Calculated properties

When dissociative attachment (e + SI → S⁻ + I, gas phase) is calculated with r2SCAN-D4//ωB97X-D3(BJ) (remark: not checked against measurements), the thermochemical threshold energy at 0 K is 0.24 eV.